compound  symmetry  system  functional  minimum T with no imaginary phonon modes (SCPH + r²SCAN-corrected MLIP) [K]
Cs2ZrO3  Cmcm, No. 63  temperature: 300  self-consistent phonons (a learned potential corrected by r2SCAN, on DFT's structure as the potential relaxed it when warm)  0.0